Simulation summary

We ran r2SCAN+rVV10 on pseudomorphic Al on bare c-TaN(100) (remark: this method missed its lab check on wetting; includes a change of the substrate itself; a soft, vacancy-free slab, unlike the real crystal) and found that its energy per atom to add ML 3, referenced to strain-free bulk metal is 0.06 eV.